DFT results

PBE+D3(BJ) run on AlSb (space group F-43m), (110)-oriented surface, 13.2 Å film finished: ionisation energy = 4.84 eV; vs observed: ionisation energy = 5.22 eV (single crystal, (110) face, 2e+17 carriers per cm³, 300 K, p-type, photoemission threshold)
HSE06@PBE run on monoclinic HfO2 (space group P21/c), (010)-oriented surface, 7.7 Å film finished: ionisation energy = 4.97 eV